compound	system	theory	remark	result
c-CCCH₂CH₂CCHCH₂CH/Ir(100)	-	RPBE//rev-vdW-DF2	the same calculation in rev-vdW-DF2 missed its lab check	E_form using CH₄ gas and H₂ gas as references 9.31 eV
Hf(CpH)Cl2 adsorbed on Hf/N-terminated HfN(100)	-	r2SCAN+rVV10//rev-vdW-DF2	the same calculation in rev-vdW-DF2 missed its lab check	E_form using solid Hf and CH₄, HCl and H₂ gases as references -0.57 eV
V_O defect in the interface region of Al₂SiO₅ on GaN(0001)	4.8 Å into the amorphous Al2SiO5 from interface 2, the N face, (000-1), of GaN against Al2SiO5, at a site bonded to 3 Al, Fermi level at the VBM of GaN, against O2 molecules	HISS	one site in one model; not converged with the cell's size; not checked against measurements	formation energy for a defect charge of 0 6.68 eV
interstitial Cl in amorphous In-Ga-O with an In/Ga atomic ratio of 1/5	at a site where it rests at charge -1 as a chloride ion, with Cl bonded to Ga at 2.51 Å, Fermi level at the conduction band minimum, against ½Cl2	DD-PBE0	a learned potential made the glass; not checked against measurements; one site in one model	energy of formation for charge state -1 -2.12 eV
Si monovacancy near the interface between Si₂N₂O and Si(001)	5.0 Å into the Si from interface 2, at a site bonded to 4 Si, Fermi level at the VBM of Si, against Si	r2SCAN meta-GGA	one site in one model; not checked against measurements	formation energy for a defect charge of 0 3.17 eV
SiH2CH3 adsorbed on Si-terminated NbSi2(10-12) precovered with 5.2 I per nm²	1.53 nm² cell	rev-vdW-DF2	this method missed its lab check on clean surfaces; the layer rearranges into a higher form than its reference, and a lower one may exist	formation energy relative to CH₄(g), SiH₄(g) and H₂(g) -0.43 eV; shift in adsorption energy vs. the clean surface (positive if weaker) 0.43 eV
interstitial hydrogen close to the interface of a-HfO₂ on 1L WS₂	5.6 Å into the amorphous HfO2 from interface 2, bonded to 1 O at charge +1, bonded to 3 Hf at charge -1, Fermi level at the VBM of monolayer WS2, against H2 molecules	r2SCAN+rVV10	one site in one model; its depth differs with its charge; not checked against measurements	formation energy for a defect charge of +1 -1.83 eV
a Si vacancy near the interface of HfSiO4 on Si(001)	1.8 Å into the Si from interface 1, the upper (001) face of Si against HfSiO4, at a site bonded to 4 Si, Fermi level at the VBM of Si, against Si	HSE06 hybrid DFT	one site in one model; a nearby site is lower; a lower state of another sort isn't counted; the defect moves or rebonds away from this site; not checked against measurements	formation energy for a defect charge of +2 2.26 eV
O-site N near the a-Al₂O₃/a-InGaZnO₄ interface	0.6 Å into the amorphous InGaZnO4 from interface 2, at a site bonded to 1 Al + 1 Ga + 1 In, Fermi level at the VBM of amorphous InGaZnO4, against N2 molecules and O2 molecules	HISS	one site in one model; not converged with the cell's size; not checked against measurements	formation energy for a defect charge of +1 2.37 eV
Hf-site C near the a-HfO₂/a-SiO₂ interface	0.1 Å into the amorphous SiO2 from interface 2, at a site bonded to 7 O, Fermi level at the VBM of amorphous HfO2, against graphite and hcp Hf	HISS	one site in one model; includes a wider rearrangement of the stack; a hybrid's energy for a metal is a doubtful reference; not checked against measurements	formation energy for a defect charge of +1 7.26 eV
single H atom on CoAl(110) (Al/Co termination) with 3.3 preadsorbed PF₃ per nm²	0.91 nm² cell	rev-vdW-DF2	this method missed its lab check on clean surfaces	H₂(g)-referenced formation energy -0.75 eV; shift in adsorption energy vs. the clean surface (positive if weaker) -0.01 eV
an O vacancy near the interface of Hf0.5Zr0.5O2/SiO2 on Si(001)	2.1 Å into the amorphous SiO2 from interface 2, the first interface of SiO2 with Hf0.5Zr0.5O2, at a site bonded to 2 Si, Fermi level at the VBM of Si, against O2 molecules	HSE06 hybrid DFT	one site in one model; not checked against measurements	formation energy for a defect charge of 0 5.14 eV